Calculations on GeSiC (space group P3m1) (uniaxial [0001] strain of -3%) with MACE-MPA-0 (machine-learned potential) yield a wavenumber of the lowest-lying optical phonon at the Brillouin zone centre (negative if imaginary) of 86.44 1/cm.

With hybrid DFT (HSE06), we obtain for KMg4Sb3 (space group P4/mmm) a wavenumber of the lowest-lying optical phonon at the Brillouin zone centre (negative if imaginary) of 40.06 1/cm.

Calculations on GeSi₈C (space group R3m) with DFT (r2SCAN) yield a wavenumber of the lowest-lying optical phonon at the Brillouin zone centre (negative if imaginary) of 75.19 1/cm.

Calculations on Sc₃Bi₂ (space group R3̄m) with DFT (r2SCAN) yield a wavenumber of the lowest-lying optical phonon at the Brillouin zone centre (negative if imaginary) of 39.00 1/cm.